Calculated properties

Within r2SCAN+rVV10, C$_{13}$H$_{18}$BrClO$_3$ (P2$_1$) is found to have a DOS effective mass m$_d$* of the conduction band of 13 m₀, an effective density of states in the conduction band at 300 K of 1.2e+21 cm^-3, an energy separation to the next conduction band of 0.00 eV, a hole effective mass of 19 m₀, a hole density-of-states effective mass of 11 m₀ and a valence band effective density of states N$_v$ at 300 K of 9.8e+20 cm^-3. monoclinic Bi2 Ce1 K3 Se6 (C2/m, #12) was studied in r2SCAN+rVV10, where its DOS effective mass m$_d$* of the conduction band equals 1.6 m₀, its effective density of states in the conduction band at 300 K equals 5.2e+19 cm^-3, its energy of the next same-spin conduction band above the lowest conduction band equals 0.11 eV, its energy of the opposite-spin conduction band minimum above the CBM equals 0.01 eV, its hole density-of-states effective mass equals 21 m₀ and its valence band effective density of states N$_v$ at 300 K equals 2.5e+21 cm^-3. Within r2SCAN, AcRuO$_4$Cl (C2/m) is found to have a DOS effective mass m$_d$* of the conduction band of 13 m₀, an effective density of states in the conduction band at 300 K of 1.1e+21 cm^-3, an energy of the next same-spin conduction band above the lowest conduction band of 0.00 eV, a hole effective mass of 7.9 m₀, a hole density-of-states effective mass of 7.0 m₀ and a valence band effective density of states N$_v$ at 300 K of 4.7e+20 cm^-3. CuIn$_2$AsTe$_2$ (I$\bar{4}$m2) was studied in r2SCAN+rVV10, where its DOS effective mass m$_d$* of the conduction band equals 0.027 m₀, its effective density of states in the conduction band at 300 K equals 1.1e+17 cm^-3, its energy separation to the next conduction band equals 1.33 eV, its hole effective mass equals 0.47 m₀, its hole density-of-states effective mass equals 1.1 m₀ and its valence band effective density of states N$_v$ at 300 K equals 2.7e+19 cm^-3. Within r2SCAN, CdB$_2$O$_2$(OH)$_4$ (C2/c) is found to have a DOS effective mass m$_d$* of the conduction band of 0.52 m₀, an effective density of states in the conduction band at 300 K of 9.3e+18 cm^-3, an energy separation to the next conduction band of 1.61 eV, a hole effective mass of 1.5 m₀, a hole density-of-states effective mass of 2.3 m₀ and a valence band effective density of states N$_v$ at 300 K of 8.8e+19 cm^-3. BaSrCdSb$_2$ (Cmc2$_1$) was studied in r2SCAN+rVV10, where its DOS effective mass m$_d$* of the conduction band equals 0.42 m₀, its effective density of states in the conduction band at 300 K equals 6.8e+18 cm^-3, its energy separation to the next conduction band equals 0.99 eV, its hole effective mass equals 0.44 m₀, its hole density-of-states effective mass equals 0.63 m₀ and its valence band effective density of states N$_v$ at 300 K equals 1.2e+19 cm^-3. V4O9 (C2/m) was studied in r2SCAN+U, where its DOS effective mass m$_d$* of the conduction band equals 3.7 m₀, its effective density of states in the conduction band at 300 K equals 1.8e+20 cm^-3, its energy of the next same-spin conduction band above the lowest conduction band equals 0.00 eV, its energy of the opposite-spin conduction band minimum above the CBM equals 0.02 eV, its hole effective mass equals 8.7 m₀ and its hole density-of-states effective mass equals 5.0 m₀. RbErS$_2$ (R$\bar{3}$m) was studied in r2SCAN+rVV10, where its DOS effective mass m$_d$* of the conduction band equals 1.3 m₀, its effective density of states in the conduction band at 300 K equals 3.7e+19 cm^-3, its energy separation to the next conduction band equals 2.60 eV, its hole effective mass equals 0.85 m₀, its hole density-of-states effective mass equals 1.7 m₀ and its valence band effective density of states N$_v$ at 300 K equals 5.8e+19 cm^-3.